Simulation summary

We ran r²SCAN on Zn₂Mg₃SSe₄ [C2] and found that its atomic volume is 24.0 Å³ per atom.
We ran PET-OMAD-S (machine-learned potential) on InPt₆Sc [P4/mmm] and found that its atomic volume is 15.6 Å³ per atom.